Crystal  Space group  Case  Functional  Remark  Result
Föppl-structure Li2O2  -  -  r²SCAN  -  lattice thermal conductivity κa at 300 K from r2SCAN BTE calculations 7.33 W m-1 K-1; lattice thermal conductivity along the b axis at 300 K (BTE, r2SCAN) 7.33 W m-1 K-1; r2SCAN BTE lattice thermal conductivity along c at 300 K 5.67 W m-1 K-1; mean free path above which phonons carry half of the heat at 300 K (Boltzmann transport, r²SCAN) 6.5 nm; average LTC at 300 K excluding isotope scattering, from r2SCAN Boltzmann transport calculations 6.85 W m-1 K-1; proportion of heat-carrying phonon scattering due to four-phonon interactions in an r2SCAN BTE calculation at 300 K 17.9 %
ReSi  P213  -  the Boltzmann equation for a metal (on r2SCAN's electron-phonon coupling, with PBEsol's spin-orbit correction)  -  electron mean free path λ at 300 K (r2SCAN, with any SOC correction) 1.6 nm; intrinsic (phonon-limited) resistivity ρe-ph at T = 300 K (r²SCAN plus SOC correction, if any) 97.33 uOhm cm; electrical resistivity of a square nanowire 8 nm wide at 300 K (r2SCAN, with any SOC correction) 113.3 uOhm cm; Drude transport lifetime τtr at T = 300 K 4.58 fs; maximum-to-minimum directional resistivity ratio from r2SCAN with any spin-orbit coupling correction 1.00; minimum over directions of the phonon-limited resistivity ρ at 300 K (r2SCAN, with SOC correction if any) 97.33 uOhm cm
YMoO3  Pnma  -  Boltzmann equation in r2SCAN+U  without scattering by spins  κL,max/κL,min at 300 K from the r²SCAN+U phonon BTE 1.41; lattice thermal conductivity along the least conductive direction at 300 K (BTE, r2SCAN+U) 1.62 W m-1 K-1; directionally averaged κL at 300 K (BTE, r2SCAN+U) 1.96 W m-1 K-1; orientationally averaged lattice contribution to the thermal conductivity for a crystallite size of 50 nm at 300 K (DFT+U, r2SCAN functional) 1.7 W m-1 K-1
Pd8AuTe2  Pnma  wavelength: 633, thickness: 10  r2SCAN, from the optical spectrum  -  plasma frequency ωp of the free electrons 3.36 eV